Formula, Symmetry, System, Method, Remark, Maximum local spin moment [μB], lab value
MgCuClBr3, Cm, -, r2SCAN+rVV10, -, 0.498, -
InGaSSe, P3m1, "neutral In vacancy (next to 1 Ga and 3 S), 32-atom cell", r2SCAN+D3(BJ)-ATM, -, 0.147, -
NiAl2O4, Fddd, -, rev-vdW-DF2, -, 1.559, -
Sc9Al6CN14, #12, -, PW91, "doubtful: the moment doesn't fit the electron count, so bands are partly filled on this k-mesh", 0.199, -
Ni4SiGeO8, #216, -, DFT-PBE, doubtful, 1.594, -
Na2NiAlF7, #74, -, DFT-PBEsol, -, 1.649, "Na2NiAlF7 (phase not stated): ordered moment = 1.1 μB (for Ni, 4.2 K, neutron diffraction)"
InAl4Sb5, #8, "Vac_Al⁰ (site 2 of 4), 30 atoms per supercell", PBE+D3(BJ), -, 0.247, -
ramsdellite manganese dioxide, #62, "(100) face, 9.0 Å thick film", PBE+U, not the ground state, 3.230, -
MnNiCl2I2, Cm, "sheet, 2 layers", DFT (LDA), -, 4.426, -
H2CrO2, #36, -, LDA+U, not the ground state, 3.737, -
Na4HgP2, R-3m, "neutral Na vacancy (10-fold site), 28-atom cell", DFT-r2SCAN, -, 0.068, -
YGaSc4N6, #10, "Vac_Sc⁰ (site 2 of 2), 24 atoms per supercell", DFT-PBEsol, -, 0.067, -